DFT results

| crystal | system | method | remark | core-level S 2p3/2 binding-energy shift (relative to S bonded to 2 H in gaseous H2S) [eV] |
|---|---|---|---|---|
| clean Si(100)-p(2×2) surface with asymmetric dimers | S atom (bonded to 2 Si of the surface) of adsorbed atomic S, surface coverage 0.85 nm⁻² | PBEsol ΔSCF on r2SCAN+rVV10 geometries | not checked against measurements | -3.58 |